Simulation summary

Calculations on MnAu5Zn6 (Immm) with r²SCAN yield a modulus of rigidity (G) of 28.1 GPa, a modulus of elasticity in tension of 78.2 GPa, a ν of 0.39, a mass density of 12.8 g/cm3, a bulk modulus B of 122 GPa and a universal anisotropy index (5G_V/G_R + K_V/K_R − 6) of 1.6.
With r²SCAN, we obtain for Tm5Ir3 (P6_3/mcm) a modulus of rigidity (G) of 33.2 GPa, a modulus of elasticity in tension of 89.7 GPa, a ν of 0.35, a mass density of 13.4 g/cm3, a bulk modulus B of 99.8 GPa and a universal anisotropy index (5G_V/G_R + K_V/K_R − 6) of 0.05.
Calculations on LaCuO3 (Pbcm) with r²SCAN yield a modulus of rigidity (G) of 54.7 GPa, a modulus of elasticity in tension of 144 GPa, a ν of 0.31, a mass density of 5.99 g/cm3, a bulk modulus B of 124 GPa and a universal anisotropy index (5G_V/G_R + K_V/K_R − 6) of 0.46.
Calculations on Ta2CoSi2 (C2/m) with r²SCAN yield a modulus of rigidity (G) of 128 GPa, a modulus of elasticity in tension of 325 GPa, a ν of 0.27, a mass density of 11.4 g/cm3, a bulk modulus B of 230 GPa and a universal anisotropy index (5G_V/G_R + K_V/K_R − 6) of 0.26.